Computed values

PBEsol gives Si2S3O (C2) a ΔE<sub>f</sub> of -1.15 eV atom⁻¹.
TM predicts that neutral v<sub>B</sub> (site 1 of 2) in YbBa<sub>2</sub>B<sub>2</sub>O<sub>6</sub>Cl (P2<sub>1</sub>/m) (48-atom cell, chemical potentials of the pure elements) (remark: doubtful: it includes the strain energy of another functional's geometry) has an energy of formation of 9.38 eV.
PBEsol gives the Sn<sub>2</sub>CdAs<sub>2</sub> (11-20) surface (R-3m) (4.0 Å thin film) a surface energy γ of 0.55 J/m^2.
HSE06 predicts that the Zr<sub>5</sub>Mg<sub>4</sub> (100) surface (I4/mmm) (18.8 Å thin film) has a near-Fermi-level density of states (DOS, window half-width ≈ 0.2 eV) of 0.838 states/eV per atom.
HSE06 gives Sr2TeH2 (C2/m) an average volume per atom of 22.6 Å³ per atom.
WC predicts that Ta substituting for Hf in HfNbAu (P4/nmm) (1 in 8) has a near-Fermi-level density of states (DOS, window half-width ≈ 0.4 eV) of 0.784 states/eV per atom.
r²SCAN predicts that the Os<sub>2</sub>SrO<sub>6</sub> (10-11) surface (P-31m) (3.4 Å thin film) has an ionization energy of 4.47 eV.
r2SCAN+SOC gives the Ti<sub>3</sub>Se (100) surface (I-4) (10.1 Å thin film) a near-Fermi-level density of states (DOS, window half-width ≈ 0.2 eV) of 1.031 states/eV per atom.